Calculated properties

* monoclinic MgPt2Si2 [C2/m], (010) surface plane, slab thickness = 10.3 Å: r2SCAN+SOC (remark: doubtful: it includes the strain energy of another functional's geometry) surface formation energy 2.12 J/m2